[DFT-PBEsol] YTiN2 (space group R-3m) (remark: without LO-TO splitting): highest-frequency Γ mode without LO–TO splitting = 592 cm^-1
[DFT-PBEsol] LiSrP (lithium strontium phosphide) (space group P4/nmm, no. 129) (remark: without LO-TO splitting): highest-frequency Γ mode without LO–TO splitting = 415 cm^-1
[DFT-PBEsol] LuInSi2O7 (space group C2) (remark: without LO-TO splitting): highest-frequency Γ mode without LO–TO splitting = 1084 cm^-1
[DFT-HSE06] ordered Cd0.25Hg0.25Zn0.5Se (space group P3m1, no. 156), +2.25% [11-20]/[1-100] shear strain (remark: without LO-TO splitting): highest-frequency Γ mode without LO–TO splitting = 224 cm^-1
[DFT-r2SCAN] PdAuAgIn2 intermetallic (space group P3m1, no. 156), in the unit cell of NiAuAgIn2 (remark: without LO-TO splitting): highest-frequency Γ mode without LO–TO splitting = 193 cm^-1
[PET-MAD-S 1.6 (machine-learned potential)] CaLa3Al8 (space group P3m1) (remark: without LO-TO splitting): highest-frequency Γ mode without LO–TO splitting = 264 cm^-1
[DFT-r2SCAN] ordered Mg0.5Hg0.5BeTe2 (space group P3m1, no. 156), in the unit cell of CdHgBe2Te4 (remark: without LO-TO splitting): highest-frequency Γ mode without LO–TO splitting = 472 cm^-1
[DFT-PBEsol] GaAl2As3 (gallium aluminum arsenide) (space group P3m1, no. 156), -2% (10-10) biaxial strain (remark: without LO-TO splitting): highest-frequency Γ mode without LO–TO splitting = 382 cm^-1
[DFT-PBEsol] ordered Ga0.75Al0.25P0.25As0.75 (space group Pmm2, no. 25), +1.5% (001) biaxial strain, out-of-plane dimension fixed (remark: without LO-TO splitting): highest-frequency Γ mode without LO–TO splitting = 396 cm^-1
[DFT-PBEsol] hafnium lead carbide MAX phase, -0.75% (0001) biaxial strain (remark: without LO-TO splitting): highest-frequency Γ mode without LO–TO splitting = 609 cm^-1
[DFT-HSE06] SrPt3Ga2 intermetallic (space group P6/mmm, no. 191) (remark: without LO-TO splitting): highest-frequency Γ mode without LO–TO splitting = 241 cm^-1
[PET-OMAD-S (machine-learned potential)] Mg2Hg5S7 (magnesium mercury sulfide) (space group R3m, no. 160), +1.5% [0001]/[1-100] shear strain (remark: without LO-TO splitting): highest-frequency Γ mode without LO–TO splitting = 356 cm^-1
[PET-MAD-S 1.6 (machine-learned potential)] Ag2Ga2STe3 (space group C2), at 3 GPa (remark: without LO-TO splitting): highest-frequency Γ mode without LO–TO splitting = 334 cm^-1
[DFT-r2SCAN] FeCo2Ga (space group Fm-3m), +2.4% biaxial strain in the (001) plane (remark: without LO-TO splitting): highest-frequency Γ mode without LO–TO splitting = 257 cm^-1
[DFT-PBEsol] ordered Cs0.5Rb0.5YSe2 (space group P-6m2, no. 187) (remark: without LO-TO splitting): highest-frequency Γ mode without LO–TO splitting = 225 cm^-1
[SevenNet-0 (machine-learned potential)] LaAgAs (lanthanum silver arsenide) (space group P-6m2, no. 187) (remark: without LO-TO splitting): highest-frequency Γ mode without LO–TO splitting = 173 cm^-1